We ran r2SCAN+rVV10//rev-vdW-DF2 on gaseous CdC13H31NP2Se2 in the saturated vapor over solid Cd2(C12H28NP2Se2)2(Me)2 (C12H28NP2Se2 has SMILES CC(C)P(=[Se])(N=P([Se-])(C(C)C)C(C)C)C(C)C) (molecular crystal in the P-1 structure, primitive cell of 1 formula unit) (remark: the same calculation in rev-vdW-DF2 missed its lab check on differences between like compounds; melting and decomposition are ignored) and found that its equilibrium mole fraction at the temperature corresponding to a vapor pressure of 1 mmHg is 1.
We ran r2SCAN+rVV10//rev-vdW-DF2 on gaseous GaC13H27O2 in the saturated vapor over solid Ga2(C5H9O2)2(C4H9)4 (C5H9O2 has SMILES [O-]CC1CCCO1, C4H9 has SMILES [CH2-]C(C)C) (molecular crystal, space group P-1, 1 formula unit per primitive cell, hypothetical packing copied from the Al analogue) (remark: the same calculation in rev-vdW-DF2 missed its lab check on differences between like compounds; melting and decomposition are ignored) and found that its equilibrium mole fraction at the temperature corresponding to a vapor pressure of 1 mmHg is 0.031.
We ran r2SCAN+rVV10//rev-vdW-DF2 on gaseous Ta2(OiPr)8(OMe)2 in the saturated vapor over solid Ta2(OiPr)8(OMe)2 (molecular crystal in the P-1 structure, primitive cell of 1 formula unit) (remark: the same calculation in rev-vdW-DF2 missed its lab check on differences between like compounds; melting and decomposition are ignored; a very soft mode may overstate the entropy and pressure) and found that its equilibrium mole fraction at the temperature corresponding to a vapor pressure of 1 mmHg is 0.11.
We ran r2SCAN-D4//rev-vdW-DF2 on gaseous KC3H9OSi in the saturated vapor over solid K4(OSiMe3)4 (molecular crystal, space group F-43c, 2 formula units per primitive cell) (remark: the same calculation in rev-vdW-DF2 missed its lab check on differences between like compounds; melting and decomposition are ignored; this method overstates metal-organics' vapor pressures, on average over tenfold) and found that its equilibrium mole fraction at the temperature corresponding to a vapor pressure of 1 mmHg is 9.9e-08.
When gaseous AlC8H22N3 in the saturated vapor over solid Al2(NHtBu)2(NMe2)4 (molecular crystal, space group P21/c, Z = 2 in the primitive cell) is calculated with PBE0-D4//rev-vdW-DF2 (remark: the same calculation in rev-vdW-DF2 missed its lab check on differences between like compounds; melting and decomposition are ignored; this method overstates metal-organics' vapor pressures, on average over tenfold), the equilibrium mole fraction at the temperature corresponding to a vapor pressure of 1 mmHg is 1.4e-11.